DFT-r2SCAN predicts that rhombohedral PtSnO₂ (space group R-3m) has a density of states N(E) averaged over approximately EF ± 0.2 eV of 0.351 states/eV per atom, a direction-averaged Drude plasma frequency of 4.602 eV, an in-plane Drude plasma frequency of 5.397 eV, a bare c-axis plasma frequency ωp,c of 2.297 eV, a ρ × λ (directional average) of 14.28 10⁻¹⁶ Ω m² and a ρλ figure of merit for basal-plane transport of 10.38 10⁻¹⁶ Ω m².
PET-OMAD-S (machine-learned potential) predicts that tetragonal In₂AlP₃ (space group I-4m2) has a formation enthalpy of -0.31 eV atom⁻¹.